First-principles data

According to OFR2, Sn2Pd4MgSr (space group R-3m, no. 166) has a near-Fermi-level density of states (DOS, window half-width ≈ 0.2 eV) of 0.445 states/eV per atom. According to AM05, Mo5Ta2 (space group R-3m, no. 166) ((10-10) in-plane biaxial strain of +2%) has a near-Fermi-level density of states (DOS, window half-width ≈ 0.2 eV) of 0.473 states/eV per atom.